First-principles data

corundum-type In2O3 (R-3c, #167), biaxial ε_∥ = +1%, (0001) plane by PBE => strain energy 2.215 meV/atom, ⟨σ_∥⟩ (tension positive) 2.846 GPa
InO3Sc (R3c, #161), biaxial ε_∥ = -4.5%, (0001) plane by PET-OMAD-S (machine-learned potential) => strain energy 47.90 meV/atom, ⟨σ_∥⟩ (tension positive) -14.64 GPa
ordered Ga0.5Al0.5Sb (P-4m2, #115), [110] axis strained uniaxially by +3% by PET-OMat-S (machine-learned potential) => strain energy 4.771 meV/atom, σ_uniaxial (tensile > 0) 1.646 GPa
CdHgTe4Zn2 (R3m, #160), biaxial ε_∥ = +1.5%, (0001) plane by Stillinger-Weber (force field) => strain energy 3.881 meV/atom, ⟨σ_∥⟩ (tension positive) 1.326 GPa
GeO8SiZr2 (I-4, #82), biaxial ε_∥ = +1.5%, (110) plane by PET-OMat-S (machine-learned potential) => strain energy 5.025 meV/atom, ⟨σ_∥⟩ (tension positive) 5.026 GPa
Ge9Si5 (R3m), +1.6% biaxial strain in the (0001) plane by PBE => strain energy 6.079 meV/atom, ⟨σ_∥⟩ (tension positive) 2.606 GPa
GaMgN4ScSn (Pm, #6), biaxial ε_∥ = +2.4%, (100) plane by PET-OMAD-S (machine-learned potential) => strain energy 10.40 meV/atom, ⟨σ_∥⟩ (tension positive) 5.058 GPa
SnGe4S3Te2 (R3m), -1.5% uniaxial strain along [1-100] by rev-vdW-DF2 => strain energy 1.059 meV/atom, σ_uniaxial (tensile > 0) -0.946 GPa
AuInSn2 (P4mm, #99), biaxial ε_∥ = +1%, (001) plane by PBEsol (remark: doubtful) => strain energy 0.995 meV/atom
B2Ho (P6/mmm, #191), biaxial ε_∥ = -2%, (0001) plane by MACE-MPA-0 (machine-learned potential) => strain energy 12.43 meV/atom, ⟨σ_∥⟩ (tension positive) -8.701 GPa
beta-cristobalite O2Si (Fd-3m, #227), biaxial ε_∥ = +1%, (110) plane by PET-OMAD-S+D3(BJ) (machine-learned potential) => strain energy 2.616 meV/atom, ⟨σ_∥⟩ (tension positive) 2.449 GPa
MoS3TeW (P3m1, #156), (0001) in-plane biaxial strain of +3%, no out-of-plane cell relaxation by PET-OMat-S+D3(BJ) (machine-learned potential) => strain energy 25.91 meV/atom, ⟨σ_∥⟩ (tension positive) 6.800 GPa
S5SeW3, two-dimensional structure, +2.25% uniaxial strain along the shortest lattice vector by GFN1-xTB (tight binding) => strain energy 4.936 meV/atom, uniaxial membrane stress (negative in compression) 2.276 N/m
HfN5Ti2Zr2 (I4/mmm, #139), biaxial ε_∥ = -1.2%, (110) plane by SevenNet-0 (machine-learned potential) => strain energy 6.513 meV/atom, ⟨σ_∥⟩ (tension positive) -7.979 GPa
La2O6PbSn (R-3, #148), biaxial ε_∥ = +1%, (0001) plane by LDA => strain energy 2.766 meV/atom, ⟨σ_∥⟩ (tension positive) 2.895 GPa
CaGa2P2 (P6_3/mmc, #194), biaxial ε_∥ = +0.8%, (0001) plane by CHGNet 0.3.0 (machine-learned potential) => strain energy 0.657 meV/atom, ⟨σ_∥⟩ (tension positive) 0.583 GPa
Ag2CuSn (P2_1/m, #11), biaxial ε_∥ = +1.2%, (001) plane by PBE (remark: doubtful) => strain energy 0.740 meV/atom
AlIn7P3Sb5 (P3m1, #156), biaxial ε_∥ = +0.8%, (0001) plane by vdW-DF2 => strain energy 1.039 meV/atom, ⟨σ_∥⟩ (tension positive) 0.571 GPa
N2SiZn (P3m1, #156), biaxial ε_∥ = -0.75%, (0001) plane by LAK => strain energy 1.779 meV/atom, ⟨σ_∥⟩ (tension positive) -3.006 GPa
cubic AlLaO3, (001) in-plane biaxial strain of +1.6%, no out-of-plane cell relaxation by PBE => strain energy 6.968 meV/atom, ⟨σ_∥⟩ (tension positive) 6.636 GPa
PbSi6Sn (R3m, #160), biaxial ε_∥ = -1%, (0001) plane by PET-MAD-S 1.6 (machine-learned potential) => strain energy 2.389 meV/atom, ⟨σ_∥⟩ (tension positive) -1.585 GPa
OPb, two-dimensional structure, isotropic in-plane strain of +1% by TPSS => strain energy 1.149 meV/atom, average in-plane stress (tensile positive) 0.548 N/m
zinc blende Si0.5Ge0.5 (F-43m, #216), biaxial ε_∥ = +0.75%, (001) plane by PET-MAD-S 1.6 (machine-learned potential) => strain energy 1.025 meV/atom, ⟨σ_∥⟩ (tension positive) 0.980 GPa
Bi3SbTe6 (Pm, #6), biaxial ε_∥ = +3%, (001) plane by PBE+rVV10L (remark: doubtful: it includes the strain energy of another functional's geometry) => strain energy 4.531 meV/atom